First-principles data

RbMgInBr6 in P312, trigonal, in the unit cell of RbCdInBr6 by r²SCAN+D3(BJ)-ATM (remark: without LO-TO splitting) => highest-frequency Γ mode without LO–TO splitting 242 cm^-1
CuCNTe in P63mc, hexagonal by PBEsol+D3 (remark: without LO-TO splitting) => highest-frequency Γ mode without LO–TO splitting 2143 cm^-1